Li2 O6 Si1 Te1 (R3, no. 146) was studied in HSE06, where its calculated minimum direct energy gap equals 4.49 eV.
cobalt titanium fluoride (CoTiF8) (Cm, no. 8) was studied in r2SCAN+U, where its magnetic moment per atom equals 0.00 μ_B/atom.
F4 O2 P1 Sb1 (C2, no. 5) was studied in r2SCAN+D4, where its volume per atom equals 15.2 Å³ per atom.
Na2MoF6 (C2/m) was studied in r2SCAN+U, where its D_calc equals 2.47 g/cm³ and its formation energy with respect to competing phases equals 51 meV atom⁻¹.
When NaHSO4 (P-1) is measured, the density is 2435 kg/m³ (286 K) and the cohesive energy is 651.4 kcal/mol (standard atomization enthalpy). NaHSO4 (P1) was studied in r2SCAN, where its D_calc equals 2.52 g/cm³ and its cohesion energy equals 4.13 eV/atom.
Within r2SCAN, thallium lanthanum oxide (TlLaO3) (P2_1/m, no. 11) is found to have a volume per atom of 18.4 Å³ per atom.
ordered InSb0.5As0.5 (P-4m2, no. 115) was studied in r2SCAN, where its shear modulus of elasticity equals 25 GPa and its tensile modulus equals 64 GPa.
lithium nickel fluoride (LiNiF3) (P1, no. 1) (transition: Curie) was studied in r2SCAN+rVV10 fit to orders, where its Weiss constant from a fit to ordered spin states equals -50 K, its spin-wave bandwidth (total-energy mapping method) equals 32 meV and its Dsw (energy-mapping method) equals 63 meV Å².